First-principles data

r2SCAN meta-GGA gives NbV₂O₇ (Pa3̄) a shear modulus of 36 GPa and a Young's modulus of 95 GPa.
r2SCAN+rVV10 gives the (112) surface of Ge3SiS8 (C2) (remark: may be polar) a surface energy of 0.52 J/m2.